Calculated properties

Mo_Si at the 30° Shockley partial in Si (Fd-3m, No. 227) (Burgers vector 1/6⟨112⟩, line along ⟨110⟩, glide plane (111), core structure: glide set, with its core atoms paired along the line, one defect per 15.4 Å of line) was studied in HSE06 on r2SCAN geometries (remark: not checked against measurements), where its most stable charge state at the dislocation core with the Fermi level at mid-gap equals 0.00 e, its thermodynamically stable defect charge state in bulk, midgap Fermi level equals 0.00 e, its ε(+1/0) − E_VBM,bulk at the core equals 0.44 eV, its ε(0/-1) − E_VBM,bulk at the core equals 0.75 eV and its Fermi level above the bulk VBM at which the defect in the bulk changes between charge states 0 and -1 equals 1.12 eV.

Ge_In substitutional defect at a 90° Shockley partial with P core in InP (F-43m, No. 216) (Burgers vector 1/6⟨112⟩, line along ⟨110⟩, glide plane (111), core structure: glide set, with the double-period reconstruction, one defect per 16.7 Å of line) was studied in HSE06 on r2SCAN geometries (remark: not checked against measurements), where its most stable charge state at the dislocation core with the Fermi level at mid-gap equals 1 e and its thermodynamically stable defect charge state in bulk, midgap Fermi level equals 1 e.

Within HSE06 on r2SCAN geometries, Al-site Be at a c-type TSD in AlN (P6_3mc, No. 186) (screw dislocation, b = [0001], line parallel to b, lowest-energy core configuration found, 1 defect per 10.0 Å of dislocation length) (remark: not checked against measurements) is found to have a most stable charge state at the dislocation core with the Fermi level at mid-gap of -1 e, a thermodynamically stable defect charge state in bulk, midgap Fermi level of -1 e, an ε(+1/-1) − E_VBM,bulk at the core of 2.74 eV and a Fermi level above the bulk VBM at which the defect in the bulk changes between charge states 0 and -1 of 1.00 eV.

an extra Ir atom in amorphous MgSiO3 (Fermi level at mid-gap) was studied in r2SCAN+rVV10 on r2SCAN geometries (remark: not checked against measurements; a learned potential made the glass), where its thermodynamically stable charge state equals 0.00 e.

an extra Ir atom in amorphous HfAl2O5 (Fermi level at mid-gap) was studied in r²SCAN (remark: not checked against measurements; a learned potential made the glass), where its thermodynamically stable charge state equals 1 e.

an extra Ni atom in amorphous LaAlO3 (Fermi level at mid-gap) was studied in PBEsol on r2SCAN geometries (remark: not checked against measurements; a learned potential made the glass), where its thermodynamically stable charge state equals 0.00 e.

a single interstitial La atom in a-CaMgSi2O6 (EF at midgap) was studied in PBEsol on r2SCAN geometries (remark: not checked against measurements; a learned potential made the glass), where its thermodynamically stable charge state equals 3 e.

a single interstitial Zn atom in a-Zr2Al2O7 (EF at midgap) was studied in PBEsol on r2SCAN geometries (remark: not checked against measurements; a learned potential made the glass), where its thermodynamically stable charge state equals 2 e.

Within DD-PBE0 on r2SCAN geometries, an extra Ca atom in amorphous Al3O3N (Fermi level at mid-gap) (remark: not checked against measurements; a learned potential made the glass) is found to have a thermodynamically stable charge state of 2 e.

Within r2SCAN+rVV10 on r2SCAN geometries, interstitial Ca in borosilicate glass at 4 B : 15 Si (EF at midgap) (remark: not checked against measurements; the glass is a bond-switching model) is found to have a thermodynamically stable charge state of 2 e.

an interstitial Cr atom in amorphous hydrogenated silicon nitride, a-SiN:H, containing 20 at.% H (EF at midgap) was studied in PBEsol on r2SCAN geometries (remark: not checked against measurements; the glass is a bond-switching model; no lower charge was tried; the guest binds to a flaw of the glass in some cells), where its thermodynamically stable charge state equals 0.00 e.

Within DD-PBE0 on r2SCAN geometries, an Rh atom added to borophosphosilicate glass (3 B : 2 P : 14 Si) (EF at midgap) (remark: not checked against measurements; the glass is a bond-switching model) is found to have a thermodynamically stable charge state of 1 e.